| Formula | Symmetry | Theory | D(EF) [per eV per atom] |
|---|---|---|---|
| Zn4Au2Ag5 | C2/m, no. 12 | r2SCAN | 0.24 |